compound; case; functional; remark; result
amorphous HfO2 with 6.7 OH per nm²; reaction O-H* + ZnEt2 → O-ZnEt* + C2H6 (ZnEt2 = diethylzinc), 1.19 nm² cell; rev-vdW-DF2//r²SCAN+rVV10; "not checked against measurements; one patch of a glass that a learned potential made"; "adsorbed-product state energy with respect to the isolated reactants -1.87 eV; reaction energy between isolated reactants and isolated products -1.64 eV; reaction energy from the separated reactants to the separated products, with the surface annealed -1.72 eV; gaseous product desorption energy 0.23 eV"
bare TiN(100); reaction EtI → I* + C2H5* (EtI = iodoethane), 1.16 nm² cell; rev-vdW-DF2//r²SCAN+rVV10; not checked against measurements; adsorbed-product state energy with respect to the isolated reactants -1.73 eV
amorphous MoO3 with 4.1 OH per nm² (a model of molybdenum's native oxide); "reaction O-H* + Ru(EtCp)2 → O-Ru(EtCp)* + EtCpH (Ru(EtCp)2 = bis(ethylcyclopentadienyl)ruthenium) at a full inhibitor layer of bis(dimethylamino)dimethylsilane (bound by SiMe2(NMe2)2 + H* → SiC4H12N* + C2H7N; 2.0 per nm²), less one molecule per cell,, 1.46 nm² cell"; optB88-vdW//r²SCAN+rVV10; "not checked against measurements; one patch of a glass that a learned potential made"; "adsorbed-product state energy with respect to the isolated reactants -0.82 eV; reaction energy between isolated reactants and isolated products 0.54 eV"
SiO2(101) (α-cristobalite, 4.9 surface Cl/nm²); reaction Cl* + Hf(NEtMe)4 → NEtMe* + HfCl(NEtMe)3 (Hf(NEtMe)4 = tetrakis(ethylmethylamido)hafnium), 1.63 nm² periodic slab model; rev-vdW-DF2//r²SCAN+rVV10; not checked against measurements; "reaction energy between isolated reactants and isolated products -0.98 eV; reaction energy from the separated reactants to the separated products, with the surface annealed -1.08 eV"